First-principles data

Tl₂W₂O₇ (P2₁/c) by DFT (r2SCAN) => formation energy -2.00 eV per atom